At the B3LYP level, ordered Zn0.125Cd0.875S0.25Se0.5Te0.25 [Imm2, #44] (remark: doubtful: it includes the strain energy of another functional's geometry) shows a ΔE_mix vs. Amm2 Cd4SSe2Te and Amm2 Zn4SSe2Te of 21.32 meV atom⁻¹. According to DFT-LDA, Zn5Cd3S2Se4Te2 [Cm] (remark: doubtful: it includes the strain energy of another functional's geometry) has a ΔE_mix vs. Amm2 Cd4SSe2Te and Amm2 Zn4SSe2Te of 17.86 meV atom⁻¹.